Computed values

Task: estimate the PBEsol result for a sheet of BiSb3Se6.
Answer: IP 5.5 eV

Task: estimate the PBEsol result for a two-dimensional structure of Al$_{2}$BN$_{3}$.
Answer: IP 5.4 eV

Task: estimate the PBE result for the (11$\bar{2}$0) facet of 4H-ZnS (P6$_{3}$mc, #186) (7.6 Å film).
Answer: IP 6.2 eV
As measured, ZnS (phase not stated) has an ionisation energy of 7.5 eV.

Task: estimate the rSCAN result for the (1 0 0) facet of orthorhombic Cd$_{2}$Hg$_{2}$ZnS$_{5}$ (Imm2, #44) (4.1 Å film).
Answer: IP 5.9 eV

Q: What does HSE06@PBE give for the (0 0 1) facet of baddeleyite (ZrO$_{2}$) (5.2 Å film)?
A: The IP is 8.3 eV.

Q: What does PBE give for the (110) surface of zinc-blende AlP (F-43m) (3.9 Å film)?
A: The IP is 6.1 eV.

Q: What does PBE0@PBE give for the (10$\bar{1}$0) facet of hexagonal BaCl$_{2}$ (6.9 Å film)?
A: The IP is 8.9 eV.

Task: estimate the r2SCAN result for the (11$\bar{2}$0) facet of trigonal ordered Cd$_{0.5}$Hg$_{0.5}$Se (P3m1, #156) (4.4 Å film).
Answer: IP 6.0 eV

Q: What does rev-vdW-DF2 give for a two-dimensional structure of ordered PbTe$_{0.75}$Se$_{0.25}$ (remark: doubtful)?
A: The IP is 4.4 eV.

Q: What does PBE+D3(BJ) give for the (1 0 1) facet of beta-BaZn$_{2}$As$_{2}$ (11.7 Å film)?
A: The IP is 4.4 eV.

Q: What does PBEsol+D3(BJ) give for a sheet of Hg3AsSe3SI (P63mc) (2 layers) (remark: doubtful)?
A: The IP is 5.3 eV.

Q: What does LDA give for the (0 1 0) facet of monoclinic In$_{4}$AlP$_{3}$As$_{2}$ (Cm, #8) (4.2 Å film)?
A: The IP is 5.5 eV.

Q: What does HSE06@PBE give for a two-dimensional structure of monoclinic ordered HfS$_{0.5}$Se$_{1.5}$ (C2/m, #12) (3 layers)?
A: The IP is 6.0 eV.

Q: What does HSE06 give for a two-dimensional structure of ordered Mo$_{0.5}$W$_{0.5}$Te$_{2}$ (remark: doubtful: the step to a band edge, which was taken from another method's bands, may not hold here)?
A: The IP is 5.1 eV.

Q: What does PBE give for the (1 1 0) facet of AlAs (14.2 Å film)?
A: The IP is 5.3 eV.
In experiments on AlAs (F-43m), the ionisation energy is 6 eV.

Q: What does LDA give for a two-dimensional structure of monoclinic MoSeTe (C2/m, #12) (2 layers)?
A: The IP is 5.1 eV.